Calculated properties

We ran HSE06 on the Ta–H complex (Ta_Hf–H_i) in HfO2 (space group Pca2_1, No. 29) (remark: some electrons of Ta_Hf–H_i(-6) may be the host's own; Ta_Hf–H_i(-6) may not be converged) and found that its net magnetic moment of the defect with charge -6 is 0 μB.